Within HSE06, a vacancy of Si next to interstitial O in 4H-SiC [P63mc] (on the hexagonal site of Si, net spin 1 μB at charge +1 and 0 μB at charge 0) (remark: the same atoms are lower as another defect; the spin is unsure; may be a broken-symmetry spin state) is found to have a total mass-weighted distortion ΔQ (+1/0) of 2.73 amu^½ Å and a max. atomic displacement, +1/0 of 0.42 Å.
Within r2SCAN, the Ga_As–Mg_Ga complex in gallium(III) arsenide (GaAs) (in its lowest form at each charge) is found to have a lowest of the three principal elastic dipole components, charge +3, Fermi level pinned to the VBM (positive = lattice dilation) of 10.2 eV, an intermediate principal double-force moment of the defect (elastic dipole, positive = expansive), charge +3, Fermi level at the top of the valence band of 10.5 eV and a highest principal component of the elastic dipole tensor, P_max (charge state +3, Fermi level at the valence band maximum, positive for expansion of the host) of 10.5 eV.
Li on Y's site in YAG (Y3Al5O12) [Ia-3d] was studied in HSE06, where its highest stable charge q equals 4 e and its lowest stable net charge equals -2 e.
Within LAK ΔSCF on r2SCAN geometries, an O atom (neighbours Ga at 1.81 Å (which has 4 O), Ga at 1.90 Å (3 O), Zn at 1.90 Å (4 O); 2.82 Å from the defect) at an O vacancy holding one H (charge -1; as H on metal; the missing O was bonded to 2 Ga and 1 Zn; nearest metals Ga at 1.6 Å, Zn at 1.8 Å, Ga at 3.1 Å, Zn at 3.4 Å and Ga at 3.5 Å) in amorphous Ga-Zn oxide (Ga:Zn = 2:1) (remark: not checked against measurements; a learned potential made the glass; metals trap two of the electrons; without the cell's charged background, about 0.2 eV higher per unit of positive charge) is found to have an O 1s chemical shift in binding energy, referenced to the average of all O sites in the defect-free film of -0.67 eV.
Within DD-PBE0 on HSE06 geometries, the Be_B–Si_B complex in hexagonal boron nitride (at the measured lattice, charge +1, spin 1/2, about C1 symmetry, nucleus: N with 3 B at 1.43 to 1.46 Å, 2.44 Å from the atom with the most spin) is found to have an isotropic ¹⁴N hfcc of 1.88 MHz, an axial part b of the ¹⁴N hyperfine interaction (A∥ = a_iso + 2b) of 2.58 MHz, an e²Qq/h (¹⁴N) of -0.50 MHz and a net spin within the atom's Voronoi cell of 0.050 electrons.
An O atom (bonded to 2 In and 1 Ga; 3.98 Å from the defect) at an O vacancy with one H 2.8 Å away (charge -1; as H on metal; the missing O was bonded to 3 In and 1 Ga; the metals nearest to the vacant site are Ga at 1.4 Å, In at 2.0 Å, In at 2.5 Å, In at 3.6 Å and Ga at 3.9 Å) in a-In–Ga–Zn–O with cation ratio In:Ga:Zn = 3:1:1 was studied in HSE06 on r2SCAN geometries (remark: such values missed their lab check; a learned potential made the glass; metals trap two of the electrons, and in HSE06 such forms are almost never as stable as charge +1), where its NQCC C_Q for ¹⁷O equals -3.09 MHz.
Within RPBE ΔSCF on r2SCAN+rVV10 geometries, an O atom (bonded to 3 Ta of the surface) of reacted CO2 (split into CO (on Ta) and O (on Ta)) on uncovered (110) face of tantalum (coverage 0.81 per nm²) (remark: other products may be lower) is found to have a BE(O 1s) relative to the Fermi edge with single-line experimental calibration of 530.44 eV.
Within harmonic transition-state theory on r2SCAN+rVV10//rev-vdW-DF2, the reaction Ni(tmeda)(C2H5)Cl* + H* → Ni(tmeda)Cl* + C2H6* on Al-terminated NiAl(100) (tmeda: tetramethylethylenediamine) (remark: the same calculation in rev-vdW-DF2 missed its lab check on barriers; an earlier saddle may be higher) is found to have a log10 of the reverse rate constant in s⁻¹ at 300 °C, per site at unit coverages of -5.0.
gaseous SiF3(dmp) (name: (3-dimethylaminopropyl)trifluorosilane) was studied in binary-encounter-Bethe (BEB) theory on G0W0 levels//ωB97X-D3(BJ) (remark: not checked against measurements), where its total electron impact ionisation cross-section at 12 eV equals 0.186 Å², its total electron impact ionisation cross-section at 15 eV equals 1.31 Å², its total electron impact ionisation cross-section at 20 eV equals 5.37 Å², its total electron impact ionisation cross-section at 30 eV equals 12.5 Å², its total electron impact ionisation cross-section at 50 eV equals 19.1 Å² and its total electron impact ionisation cross-section at 70 eV equals 21.2 Å².
the aqueous cleavage of the Si-O bond of SiF3-OGa(OH)2(H2O) (a cluster model of a silicate of Ga) by H3PO4 (3 further explicit waters, etchant at 1 mol/L, associative path) was studied in PBE0-D3(BJ)/SMD//B3LYP-D4 (remark: this method missed its lab check; includes the metal's uptake of water; the metal may hold too few waters; forms with a further bridge, which can be much lower, were left out), where its Gibbs free energy of the third intermediate (adduct) relative to the separated reactants at 25 °C equals -10.7 kJ/mol, its ΔG of adduct intermediate IM4 with respect to the separate reactants at 25 °C equals -1.1 kJ/mol, its Gibbs free energy of the fifth transition state (Si–O bond cleavage) relative to the separated reactants at 25 °C equals 14.9 kJ/mol and its free energy of the product complex with respect to the isolated reactants at 25 °C equals -1.2 kJ/mol.
Within PBEsol on r2SCAN geometries, La dissolved in tantalum mononitride (TaN) [P-62m, hexagonal] (rich limits set by the pure elements or spontaneous vacancies, ignoring other compounds) (remark: the same calculation in r2SCAN missed its lab check; may not be converged with the cell's size; this route is in doubt) is found to have an equilibrium Ea for Ta-vacancy-assisted diffusion from the ground-state site, Ta-rich of 7.84 eV and an activation energy for Ta-vacancy-mediated diffusion at equilibrium under N-rich conditions, referenced to the most stable site of 5.15 eV.
Within r2SCAN+rVV10, the reaction O-SiH2Me* + NH3 → O-SiHMe(NH2)* + H2 (co-reactant's ligand exchange; following O-H* + SiH3Me → O-SiH2Me* + H2; the grafted Si is bonded to one O of the surface) on α-cristobalite SiO2(101) with 4.9 single silanols per nm² (1.63 nm² cell) (remark: charges from the smooth valence density) is found to have a Bader charge QB (reacting O, TS) of -1.47 e, a Bader charge QB (reacting Si, TS) of 2.90 e and a Bader charge QB (reacting N, TS) of -1.54 e.
Within r2SCAN on r2SCAN+rVV10 geometries, the adsorbed product of the step O-H* + O-Zr(NMe2)3* → (O)2Zr(NMe2)2* + HNMe2 (earlier: Zr(NMe2)4 binds at O-H and loses NMe2 as HNMe2) on hydroxylated hexagonal La2O3(0001) (10.0 OH/nm²) (coverage 0.83 per nm²) (remark: one of several forms of this termination; the surface is metastable, as it has a lower form; the product may have lower forms) is found to have an adsorbate-induced vacuum level shift relative to the adsorbate-free surface of 0.70 eV.
Within r2SCAN, an In atom (neighbours O at 2.13, 2.15, 2.16 and 2.17 Å; H at 1.86 Å; nearest metal In at 3.30 Å; 1.86 Å from the defect) at an O vacancy holding one H (charge -1; as H on metal; the missing O was bonded to 4 In; nearest metals In at 2.0 Å, In at 2.4 Å, Zn at 2.6 Å, In at 2.8 Å and In at 2.8 Å) in a-In–Ga–Zn–O with cation ratio In:Ga:Zn = 10:1:1 (remark: not checked against measurements; a learned potential made the glass; it may ionize in a larger cell; metals trap two of the electrons, and in HSE06 such forms are almost never as stable as charge +1; includes a lasting rearrangement of the glass; without the cell's charged background, about 0.2 eV higher per unit of positive charge; with the core hole its sign may differ) is found to have an initial-state indium 1s core-electron binding energy minus its mean value in the film without defects of 0.60 eV and an In 1s BE shift (initial state only, same atom, defective minus pristine) of 0.40 eV.
[As(C4H2O6)(OH)3]²⁻ in aqueous solution (octahedral, singlet, ligand bound by 2 alcohol O and 1 carboxyl O; ligand, in any protonation state: L-tartrate) was studied in B3LYP-D4/C-PCM with no outer waters, where its largest harmonic wavenumber equals 3774 cm⁻¹.
HF2⁻ attack with Si–N bond breaking at the Si(NH2)2-NH site of a Si(NH2)2NH(SiH2NH)3 ring cluster representing silicon nitride in aqueous medium (3 further explicit waters, etchant at 1 mol/L, associative path) was studied in ωB97M-V/SMD//B3LYP-D4 (remark: this method missed its lab check; the change with temperature is unreliable; probably overstates the barrier, as another protonated group would leave first; ωB97M-V's Si-N barriers are far below those from measured etch rates), where its Gibbs free energy of activation ΔG‡ at 80 °C for the greatest climb from the reactants or any previously reached minimum equals 64.9 kJ/mol and its log10 of the Eyring rate constant per bond (s⁻¹) at 80 °C and 1 M etchant equals 3.3.